transition-state theory on rev-vdW-DF2//r2SCAN+rVV10 predicts that the reaction [C4H9S]* + WF6 → F* + [C4H9S]WF5 at a full inhibitor layer of butanethiol (bound by BuSH → C4H9S* + ½ H2; 5.6 per nm²), less one molecule per cell, on bare TiN(100) (1.78 nm² cell, gas at 10 Pa) (remark: not checked against measurements; from a constrained structure, not a true saddle; other bonds change too; the reference layer relaxed to a lower form; the top may be a constrained point on the way into the layer; with estimated vibrations) has a log10 of the net rate per site in s⁻¹, ignoring competing reactions (250 °C) of -4.9, a log10 of the net rate per site in s⁻¹, ignoring competing reactions (400 °C) of -4.0 and a log10 of the net rate per site in s⁻¹, ignoring competing reactions (550 °C) of -3.4.
transition-state theory on ωB97M-V//r2SCAN+rVV10 predicts that the reaction O-H* + Si(nPr)Cl3 → O-Si(nPr)Cl2* + HCl (Si(nPr)Cl3 = trichloro(propyl)silane) on amorphous Al2O3 surface bearing 7.2 OH groups per nm² (1.11 nm² surface unit cell, gas-phase pressure of 10 Pa) (remark: r2SCAN+rVV10 missed its lab check on sticking probabilities; a lower path may exist; an adduct forms first, over the path's highest saddle; includes a surface proton's move; one patch of a glass that a learned potential made; other bonds change too; the slab has a lower form) has a log10 of the net rate per site in s⁻¹, ignoring competing reactions (150 °C) of 4.1, a log10 of the net rate per site in s⁻¹, ignoring competing reactions (250 °C) of 3.2, a log10 of the net rate per site in s⁻¹, ignoring competing reactions (350 °C) of 2.4 and a log10 of the net rate per site in s⁻¹, ignoring competing reactions (450 °C) of 1.8.
transition-state theory on optB88-vdW//r2SCAN+rVV10 predicts that bis(acetylacetonato)dicarbonylruthenium adsorbed on a full inhibitor layer of acetylacetone (enol) (bound by Hacac → C5H7O2* + ½ H2; 2.5 per nm²) on bare Ru(0001) (1.57 nm² cell) (remark: not checked against measurements; the adsorbed precursor has a lower state, perhaps behind a barrier; the inhibitors move aside, over an unknown barrier; with estimated vibrations) has a Arrhenius activation energy of molecular desorption (250 °C) of 1.03 eV, a log10 of the rate constant of molecular desorption in s⁻¹ (150 °C) of 8.1, a log10 of the rate constant of molecular desorption in s⁻¹ (250 °C) of 10.5 and a log10 of the rate constant of molecular desorption in s⁻¹ (350 °C) of 12.1.
HSE06-D3(BJ)//r2SCAN+rVV10 predicts that the reaction Ru(cymene)* + H2 → Ru(H2)* + cymene on amorphous MoO3 with 4.1 OH per nm² (a model of molybdenum's native oxide), carrying the product of Ru(cymene)(chd) → Ru(cymene)* + chd (surface cell area 1.46 nm²) (remark: not checked against measurements; a structure isn't fully relaxed; its electronic state is in doubt; one patch of a glass that a learned potential made; the precursor's own reaction is doubtful) has a reaction energy (from the separated reactants to the separated products) of 1.22 eV.
transition-state theory on rev-vdW-DF2//r2SCAN+rVV10 gives the reaction [C5H7O2]* + Ru(PhEt)(Et-chd) → [C5H7O2]Ru(PhEt)* + Et-chd (Ru(PhEt)(Et-chd) = (1-ethyl-1,4-cyclohexadiene)(ethylbenzene)ruthenium) at a full inhibitor layer of acetylacetone (enol) (bound by Hacac → C5H7O2* + ½ H2; 2.7 per nm²) on bare Cu(111) (1.48 nm² cell, gas at 10 Pa) (remark: not checked against measurements; from a constrained structure, not a true saddle; the true top may be higher; with estimated vibrations) a Arrhenius activation energy of the reaction from the adsorbed state (250 °C) of 1.79 eV, a log10 of the rate constant of the reaction from the adsorbed state in s⁻¹ (250 °C) of -1.3 and a log10 of the reaction probability per collision (250 °C) of -15.2.
transition-state theory on r2SCAN+rVV10 predicts that MoCl5 adsorbed on a full inhibitor layer of butylphosphonic acid (bound by BuPO3H2 → PC4H10O3* + H*; 2.8 per nm²) on native cobalt oxide, modelled as wurtzite CoO(0001) with 5.7 bridging OH/nm² (1.40 nm² surface unit cell, gas-phase pressure of 10 Pa) (remark: not checked against measurements; with estimated vibrations) has a log10 of the equilibrium fractional coverage by the intact molecule, ignoring reactions (400 °C) of 0.0.
r2SCAN+rVV10 gives bis(ethylcyclopentadienyl)ruthenium adsorbed on Rh(111) (clean surface) (surface cell area 0.99 nm²) (remark: crowded by its periodic images; r2SCAN+rVV10's magnetism here may be an artefact; the adsorbed molecule has a nearly broken bond) a change in the cell's dipole moment on adsorption (positive if its positive end points outward) of 0.92 e Å, a change in work function on adsorption of -1.69 eV, a zero-point correction to the adsorption energy of -0.15 eV and a harmonic entropy of adsorption (250 °C, 1 bar) of -202 J/(mol K).
transition-state theory on rev-vdW-DF2//r2SCAN+rVV10 gives H2 adsorbed on amorphous HfO2 at 6.7 OH per nm² with surface O-WF5* formed via O-H* + WF6 → O-WF5* + HF (1.19 nm² surface unit cell, gas-phase pressure of 10 Pa) (remark: not checked against measurements; one patch of a glass that a learned potential made; the precursor's own reaction is doubtful) a log10 of the equilibrium fractional coverage by the intact molecule, ignoring reactions (250 °C) of -8.3.
transition-state theory on r2SCAN+rVV10 predicts that the reaction Ru(chd)(CO)3 → Ru(chd)(CO)2* + CO (Ru(chd)(CO)3 = tricarbonyl(1,3-cyclohexadiene)ruthenium) on native oxide of tungsten, modeled as amorphous WO3 with 4.1 OH per nm² (1.46 nm² surface unit cell, gas-phase pressure of 10 Pa) (remark: this method missed its lab check on sticking probabilities; a lower path may exist; one patch of a glass that a learned potential made) has a Arrhenius activation energy of the reaction from the adsorbed state (250 °C) of 1.73 eV, a log10 of the prefactor of the reaction from the adsorbed state in s⁻¹ (250 °C) of 14.2, a log10 of the rate constant of the reaction from the adsorbed state in s⁻¹ (250 °C) of -2.5, a log10 of the reverse rate constant in s⁻¹ (250 °C) of 7.6 and a log10 of the reaction probability per collision (250 °C) of -13.8.
r2SCAN+rVV10 predicts that the reaction N-H* + RuCp2 → N-Ru(C5H5)* + CpH (RuCp2 = bis(cyclopentadienyl)ruthenium) on (0001)-oriented β-Si3N4 surface functionalized with chlorine at 6.0 atoms/nm² and NH at 6.0 groups/nm² (surface cell area 1.50 nm²) (remark: not checked against measurements) has a reaction energy (from the separated reactants to the separated products) of 3.15 eV.
optB88-vdW//r2SCAN+rVV10 predicts that the reaction MoO2(acac)2 → MoO(acac)2* + O* (MoO2(acac)2 = bis(acetylacetonato)dioxomolybdenum) at a full inhibitor layer of acetic acid (bound by AcOH → C2H3O2* + ½ H2; 7.4 per nm²) on W(110) (clean surface) (surface cell area 1.48 nm²) (remark: not checked against measurements; from a constrained structure, not a true saddle; the inhibitors move aside, over an unknown barrier) has a transition-state energy (relative to the separated reactants) of 3.75 eV, an activation barrier (from the adsorbed state) of 4.76 eV and a shift of the transition-state energy by the inhibitor (inhibited less uninhibited surface, each at its best site) of 9.21 eV.
optB88-vdW//r2SCAN+rVV10 predicts that the reaction Hf(NEtMe)4 → C12H31HfN4* + H* (by C-H scission; Hf(NEtMe)4 = tetrakis(ethylmethylamido)hafnium) on NiAl(110) (clean surface) (surface cell area 0.92 nm²) (remark: not checked against measurements) has a reaction energy (from the separated reactants to the adsorbed products) of -1.66 eV.
optB88-vdW//r2SCAN+rVV10 gives the reaction Ru(C6H6)(chd) → C12H13Ru* + H* (by C-H scission; Ru(C6H6)(chd) = (benzene)(1,3-cyclohexadiene)ruthenium) on clean C54-TiSi2(001) (surface cell area 1.57 nm²) (remark: r2SCAN+rVV10 missed its lab check on barriers; a higher saddle may lie on the way; the adsorbed molecule has a nearly broken bond; the slab has a lower form) an activation barrier (from the adsorbed state) of 0.61 eV.
transition-state theory on rev-vdW-DF2//r2SCAN+rVV10 predicts that Mo(CO)6 adsorbed on a full inhibitor layer of octylphosphonic acid (bound by OctPO3H2 → PC8H18O3* + ½ H2; 5.9 per nm²), less one molecule per cell, on Mo(110) (clean surface) (1.54 nm² surface unit cell, gas-phase pressure of 10 Pa) (remark: not checked against measurements; the reference layer relaxed to a lower form; with estimated vibrations) has a log10 of the equilibrium fractional coverage by the intact molecule, ignoring reactions (250 °C) of -8.5.
transition-state theory on optB88-vdW//r2SCAN+rVV10 gives the reaction O-H* + Hf(NMe2)4 → O-Hf(NMe2)3* + HNMe2 (Hf(NMe2)4 = tetrakis(dimethylamido)hafnium) on La2O3(0001) (hexagonal, hydroxylated, 10.0 OH/nm²) (1.20 nm² surface unit cell, gas-phase pressure of 10 Pa) (remark: r2SCAN+rVV10 missed its lab check on sticking probabilities; a lower path may exist; includes a rearrangement of the surface; other bonds change too; the slab has a lower form; the surface has many forms, and lower ones may exist) a log10 of the net rate per site in s⁻¹, ignoring competing reactions (150 °C) of 4.1, a log10 of the net rate per site in s⁻¹, ignoring competing reactions (250 °C) of 4.1, a log10 of the net rate per site in s⁻¹, ignoring competing reactions (350 °C) of 4.0 and a log10 of the net rate per site in s⁻¹, ignoring competing reactions (450 °C) of 3.3.
transition-state theory on rev-vdW-DF2//r2SCAN+rVV10 gives HfCl4 adsorbed on a full inhibitor layer of aniline (bound by aniline → aniline*; 1.8 per nm²) on Pt(111) (clean surface) (surface cell area 1.67 nm²) (remark: not checked against measurements; it binds more strongly between the inhibitors; rates may be too high at low temperature; with estimated vibrations) a log10 of the rate constant of molecular desorption in s⁻¹ (150 °C) of 4.6, a log10 of the rate constant of molecular desorption in s⁻¹ (250 °C) of 7.0 and a log10 of the rate constant of molecular desorption in s⁻¹ (350 °C) of 8.6.
HSE06-D3(BJ)//r2SCAN+rVV10 gives the reaction O-[C3H9Si]* + MoCl5 → O-MoCl4* + [C3H9Si]Cl at a full inhibitor layer of (dimethylamino)trimethylsilane (bound by SiMe3(NMe2) + H* → SiC3H9* + C2H7N; 2.5 per nm²), less one molecule per cell, on low-cristobalite SiO2(101) carrying 4.9 single (non-geminal) silanols per nm² (surface cell area 1.63 nm²) (remark: not checked against measurements; an unconfirmed saddle) a transition-state energy (relative to the separated reactants) of 1.94 eV and an activation barrier (from the adsorbed state) of 2.86 eV.
transition-state theory on r2SCAN+rVV10 gives the reaction Ru(EtCp)2 → Ru(EtCp)* + EtCp* (Ru(EtCp)2 = bis(ethylcyclopentadienyl)ruthenium) at a full inhibitor layer of bis(dimethylamino)dimethylsilane (bound by SiMe2(NMe2)2 → SiC6H17N2* + ½ H2; 0.7 per nm²) on Co(0001) (clean surface) (1.47 nm² surface unit cell, gas-phase pressure of 10 Pa) (remark: not checked against measurements; from a constrained structure, not a true saddle; the inhibitors move aside, over an unknown barrier; with estimated vibrations) a log10 of the rate constant of the reaction from the adsorbed state in s⁻¹ (250 °C) of 9.5.
transition-state theory on r2SCAN+rVV10 gives methoxo(methyl)bis(methylcyclopentadienyl)hafnium adsorbed on hydrogen-terminated silicon (110) surface with one H atom on each topmost Si (surface cell area 1.25 nm²) (remark: not checked against measurements) a log10 of the rate constant of molecular desorption in s⁻¹ (150 °C) of 12.6.
transition-state theory on optB88-vdW//r2SCAN+rVV10 gives the reaction C4H9S* → C4H9* + S* at a full inhibitor layer of butanethiol (bound by BuSH → C4H9S* + H*; 3.6 per nm²) on bare CoSi2(111), ending in a Si-Co-Si trilayer (1.10 nm² cell) (remark: r2SCAN+rVV10 missed its lab check on layers' densities and losses; with estimated vibrations) a Arrhenius activation energy of the forward reaction (250 °C) of 1.31 eV and a log10 of the rate constant of the forward reaction in s⁻¹ (250 °C) of 1.0.
transition-state theory on ωB97M-V//r2SCAN+rVV10 gives the reaction Ge-H* + Ru(dmbd)(CO)3 → Ge-Ru(CO)3(dmbd·H)* (Ru(dmbd)(CO)3 = tricarbonyl(2,3-dimethylbutadiene)ruthenium) on hydrogen-passivated Si0.5Ge0.5(100)-(2×1) surface with a single H on every dimer atom (1.22 nm² surface unit cell, gas-phase pressure of 10 Pa) (remark: r2SCAN+rVV10 missed its lab check on sticking probabilities; one random arrangement of the alloy; the saddle may be that of another motion) a Arrhenius activation energy of the reaction from the adsorbed state (250 °C) of 1.51 eV, a log10 of the rate constant of the reaction from the adsorbed state in s⁻¹ (250 °C) of -2.2, a log10 of the reverse rate constant in s⁻¹ (250 °C) of -0.7 and a log10 of the forward rate per site in s⁻¹, ignoring the reverse reaction (250 °C) of -10.2.
transition-state theory on optB88-vdW//r2SCAN+rVV10 (no better than guessing on published processes) gives the initial uptake of (tert-butylimido)tris(dimethylamido)tantalum with no inhibitor on bare Cu(111) vs. methylated a-SiO2 as a SiOCH model (2.8 nm⁻² Si-CH3, 1.4 nm⁻² OH) (10 Pa precursor partial pressure) (remark: r2SCAN+rVV10 missed its lab check on sticking probabilities; first steps on ideal surfaces, not a film's selectivity; one patch of a glass that a learned potential made; the slab may have a lower form; this approach missed its lab check on selectivity; uptake on Cu(111) may be too high; uptake on SiOCH may be too high) a log10 of the uptake rate on Cu(111) over that on SiOCH (150 °C) of -0.7.
transition-state theory on HSE06-D3(BJ)//r2SCAN+rVV10 predicts that the reaction Ru(tmm)(CO)3 → Ru(tmm)(CO)2* + CO (Ru(tmm)(CO)3 = tricarbonyl(trimethylenemethane)ruthenium) on rutile SnO2(110) terminated by 4.7 terminal and 4.7 bridging OH groups per nm² (1.29 nm² surface unit cell, gas-phase pressure of 10 Pa) (remark: not checked against measurements; sensitive to the slab's thickness; with estimated vibrations) has a Arrhenius activation energy of desorption of the gaseous product (250 °C) of 0.20 eV and a log10 of the rate constant of desorption of the gaseous product in s⁻¹ (250 °C) of 11.3.
transition-state theory on ωB97M-V//r2SCAN+rVV10 predicts that the reaction MoO2(acac)* + H2 → MoHO2* + Hacac on amorphous TiO2 with 4.1 OH per nm² after the reaction O-H* + MoO2(acac)2 → O-MoO2(acac)* + Hacac (1.46 nm² surface unit cell, gas-phase pressure of 10 Pa) (remark: not checked against measurements; one patch of a glass that a learned potential made; the precursor's own reaction is doubtful) has a Arrhenius activation energy of desorption of the gaseous product (250 °C) of 1.21 eV and a log10 of the rate constant of desorption of the gaseous product in s⁻¹ (250 °C) of 6.5.